MACE-MPA-0 (machine-learned potential) run on In2CrO6 (I-42m) finished: arithmetic mean of the Voigt and Reuss shear moduli = 38.00 GPa, isotropic Young's modulus in the Voigt–Reuss–Hill (VRH) scheme = 103.8 GPa, elastic stiffness coefficient c11 = 170.0 GPa, elastic stiffness coefficient c12 = 123.2 GPa, elastic stiffness coefficient c13 = 96.79 GPa, elastic stiffness coefficient c33 = 192.7 GPa
MVS run on HgMn3Se3Te (P3m1), ferromagnetic finished: net spin moment = 1.87 μ_B/atom
LDA (VWN) run on Hf2Cu2GeSiAs2 (P-4m2) finished: density of states within about 0.2 eV of the Fermi energy = 0.174 states/eV per atom
r2SCAN run on ScIrCoB2 (I-4m2) finished: compression modulus = 206 GPa